Sn3S2Se4 (Cm) (+1% (001) biaxial strain) was studied in rVV10, where its lowest optical phonon at the zone centre (negative if imaginary) equals 47.25 cm⁻¹.
Ga2AlBAs4 (P3m1) was studied in HSE06 (remark: doubtful: it includes the strain energy of another functional's geometry), where its formation energy equals -0.23 eV/atom.